Calculations on CuGe3 (space group P-3m1) with r2SCAN yield a density of 5.84 g/cc, a formation energy with respect to competing phases of 21 meV per atom, a cohesive energy of 3.86 eV per atom and an electronic DOS g(E$_F$) of 0.11 per eV per atom.
With r2SCAN, we obtain for CoPt$_2$ (space group Immm) a density of 17.64 g/cc, a formation energy with respect to competing phases of 51 meV per atom, a cohesive energy of 5.46 eV per atom and an electronic DOS g(E$_F$) of 0.66 per eV per atom.
With r2SCAN, we obtain for HfMoCo$_5$ZnGa$_2$ (space group C2/m) a density of 10.00 g/cc, a formation energy with respect to competing phases of 51 meV per atom, a cohesive energy of 4.47 eV per atom and an electronic DOS g(E$_F$) of 0.36 per eV per atom.
With r2SCAN, we obtain for In$_4$B (space group P4/mmm) a density of 6.73 g/cc, a cohesive energy of 3.03 eV per atom and an electronic DOS g(E$_F$) of 0.37 per eV per atom.